r2SCAN run on Sc3Hf2Pt2Cu3Sn5 (space group C2) finished: net magnetic moment = 0.00 μB per atom